Computed values

## hydroxylated α-Al2O3(0001), with 15.3 bridging OH per nm², band of the antisymmetric deformation of CH3 bonded to Si (6 modes per cell) at the reacting site before the step O-SiMe3* + Al2Me6 → O-Al2Me5* + SiMe4 (earlier: SiMe3(NMe2) binds at O-H and loses NMe2 as HNMe2), 1.4 nm² cell
DFT-PBEsol results
remark: not checked against measurements
per-cell infrared absorption intensity for light polarized normal to the surface: 11 km/mol

## α-cristobalite SiO2(101) with a single-silanol density of 4.9 nm⁻², band of the rock of CH3 bonded to In (the higher in wavenumber of 2 such; 2 modes per cell) at the reacting site after the step Hf-O-H* + InMe3 → Hf-O-InMe2* + CH4 (earlier: HfCl4 binds at O-H and loses Cl as HCl, then H2O replaces the grafted group's Cl with OH, releasing HCl (three times)), A_cell = 1.6 nm²
r2SCAN+rVV10 results
remark: not checked against measurements; the product may have lower forms
per-cell infrared absorption intensity for light polarized normal to the surface: 32 km/mol

## bare Ru(0001), band of the antisymmetric deformation of CH3 bonded to Si (mixed with the antisymmetric deformation of CH3 bonded to Ru and Si; 2 modes per cell) at the reacting site before the step Cl* + SiMe3* → SiMe3Cl (earlier: SiMe3Cl dissociates at its bond to Cl), 1.0 nm² cell
DFT-PBEsol results
remark: not checked against measurements
per-cell infrared absorption intensity for light polarized normal to the surface: 0.3 km/mol

## pristine Mo(110) slab, band of the bend of SiH bonded to four Mo (the lower in wavenumber of 2 such; one mode per cell) at the reacting site after the step SiH2Cl* → SiH2* + Cl* (earlier: SiH2Cl2 dissociates at its bond to Cl), A_cell = 1.1 nm²
rev-vdW-DF2 results
remark: not checked against measurements; the product may have lower forms
per-cell infrared absorption intensity for light polarized normal to the surface: 0.0 km/mol